crystal, symmetry, functional, magnetic moment per atom [μB per atom]
Cs2Bi2Cr2O7, #12, r2SCAN, 0.00